At the r2SCAN+D3(BJ)-ATM level, the TaSr2RbO5(010) surface (space group Immm, #71) (slab thickness = 12.5 Å) shows an E_surf of 1.20 J/m².
At the PET-MAD-S 1.6 (machine-learned potential) level, La_{Th} in Al2Th2C3 (space group Pnnm, #58) (1 out of 8) shows a substitution energy E_sub of 0.64 eV.
At the SevenNet-0 (machine-learned potential) level, HfTi2Sb (space group Cmcm) shows a volume of 19.7 Å3/atom.
At the HSE03 level, the (100) surface of HfTiB4 (space group I-4m2) (6.4 Å film) (remark: doubtful: it includes the strain energy of another functional's geometry) shows an E_surf of 3.94 J/m².
According to rVV10, a sheet of Hf2Zr3Se7Te3 (space group Cm) (2 layers) has a cleavage energy of 0.41 J/m².
According to PBEsol, the AlZnAuSc(110) surface (space group F-43m, #216) (slab thickness = 4.5 Å) has an E_surf of 1.31 J/m².
According to HSE06, Ce3UB3C5 (space group Pmm2) has a computed band gap of 0.00 eV.
According to PBEsol, the Tl5F3Br2(010) surface (space group C2/m, #12) (slab thickness = 6.4 Å) has an average nearest-neighbor distance ⟨d_NN⟩ of 2.600 Å, a separation of the film's two opposite outermost atomic planes of 4.934 Å and a shortest interatomic distance of 2.395 Å.
At the HSE06 level, neutral Va_{N} (next to 6 W) in Cr2W3N5 (space group P-6m2, #187) (relative to the pure elements, supercell of 40 atoms) (remark: doubtful: it includes the strain energy of another functional's geometry) shows a formation energy E_f of -0.64 eV.
At the r2SCAN level, a two-dimensional (2D) nanosheet of TaSn2TiS8 shows an a-axis lattice constant of 3.538 Å, a lattice parameter b of 12.74 Å and a z_max − z_min of the atomic positions of 2.908 Å.
According to MS0, the (001) surface of LaIr4B4 (space group P42/n) (7.9 Å film) (remark: doubtful: it includes the strain energy of another functional's geometry) has an E_surf of 2.20 J/m².
According to LDA, Ag_{Pt} (4-fold site) in Al4Pt3IrSr2 (space group C222, #21) (1 out of 9) has an electronic density of states near the Fermi level (within about 0.4 eV) of 0.507 states/eV per atom.
At the PBEsol+SOC level, the FeUAs2(100) surface (space group P4/nmm, #129) (slab thickness = 3.9 Å) shows a net magnetic moment μ of 0.09 Bohr magnetons per atom.
At the HISS level, neutral Va_{Br} in EuBrI (space group Pnma, #62) (supercell of 24 atoms) shows a computed E_gap (HOMO-LUMO) of 0.738 eV, a net magnetic moment of the simulation cell (spin only) of 57 μ_B and a largest atomic spin magnetic moment of 7.025 μ_B.
According to SOGGA, the lutetium(III) telluride(001) surface (space group Fddd, #70) (slab thickness = 6.3 Å) (remark: doubtful: it includes the strain energy of another functional's geometry) has an E_surf of 0.48 J/m².
According to PBEsol+D3(BJ), a two-dimensional (2D) nanosheet of TeAsI (space group P21/m, #11) (3L) has a computed band gap of 0.98 eV.